First-principles data

HSE06-D3(BJ)//r2SCAN+rVV10 with a ωB97M-V cluster correction predicts that the etch step (*O)SiF3 + CF2(g) → SiF3-CF2-*O (CF2 inserting into the Si-O back bond; once the site has reacted with 1 HF) on α-quartz SiO2(0001) with 9.7 F per nm² (1.44 nm² cell) (remark: r2SCAN+rVV10 missed its lab check on barriers) has an E(TS) − E(adsorbed reactants) of 1.49 eV, a ΔE‡ measured from the separated reactants of 1.30 eV, an Ea,rev of 1.60 eV and a ΔE‡_overall (maximum of Ej − Ei with state j after state i) of 1.49 eV.
RPBE//r2SCAN+rVV10 predicts that the reaction AsH3(g) → AsH2* + H* (dissociative adsorption) at the two atoms of the upper terrace's last dimer (bare Si and bare Si) on clean Si(001)-2×1 with rebonded SB steps (4.73 nm² cell) (remark: r2SCAN+rVV10 missed its lab check on barriers; the steps were kept buckled, though a level form with spins is lower in some methods) has a surface reaction barrier from the adsorbed reactant, E_act of 0.52 eV, an apparent barrier referenced to separated reactants of 0.15 eV and an Ea,rev of 1.98 eV.